Calculated properties

| Formula | Space group | Case | Theory | Electron affinity χ [eV] | measured |
|---|---|---|---|---|---|
| ordered Ga₀.₈Al₀.₂P₀.₆Sb₀.₄ | #8 | (010) surface plane, 6.1 Å thick film | DFT-PBEsol | 4.97 | - |
| Tl₅BiTe₄ | - | film, in (110) orientation,, ≈9-Å-thick layer with the outermost Tl substituted by In, indices in the ordered crystal's lattice basis | OFR2 | 3.68 | - |
| Ba₂SnBi₂ | #36 | (100) surface plane, 9.4 Å thick film | DFT (r2SCAN) | 2.41 | - |
| stannite Cu₂CdGeS₄ | - | (100) surface plane, 5.5 Å thick film | hybrid DFT (HSE06) | 4.47 | - |
| ordered In₀.₂Ga₀.₂Al₀.₆Sb | #160 | (112̄0) surface plane, 6.6 Å thick film | DFT (r2SCAN) | 4.69 | - |
| ordered Cd₀.₂Zn₀.₈Te | #82 | (100) surface plane, 19.4 Å thick film | HISS+SOC | 3.77 | - |
| Bi₂Se₂Te | #71 | (100) surface plane, 10.6 Å thick film | DFT-PBEsol | 4.62 | - |
| B2PAs | I-42d | (110) surface, 9.8 Å film | TASK | 4.51 | - |
| Ba₂H₃I | #164 | (112̄0) surface plane, 11.1 Å thick film | hybrid DFT (HSE06) | 0.90 | - |
| HgZn2S3 | Fdd2 | (010) surface, 11.7 Å film | BEEF-vdW | 4.60 | - |
| GeTe | #19 | free-standing 2D crystal, 1 layer thick | HLE17 | 4.59 | GeTe (R3m): electron affinity = 4.2 eV (2e+20 carriers per cm³, from Al-Al2O3-GeTe junction, tunnelling) |
| ordered Mg₀.₅Cd₀.₅Te | #26 | (110) surface plane, 15.8 Å thick film | BLYP+D3(BJ) | 3.41 | - |